| crystal | symmetry | case | theory | remark | result | observed |
|---|---|---|---|---|---|---|
| CuAu-ordered Ga2PAs | P-4m2 | - | GW (G₀W₀@PBE) | - | calculated direct gap E<sub>g</sub>,dir 1.864 eV | GaP0.5As0.5 (alloy, F-43m): smallest direct gap = 2.04 eV (polycrystal, 1e+17 carriers per cm³, 300 K, electroreflectance) |
| ScNb3 | P2/m | -3% uniaxial strain along [100], other dimensions held | GGA-PBE | doubtful | energy relative to the unstrained structure 8.282 meV per atom | - |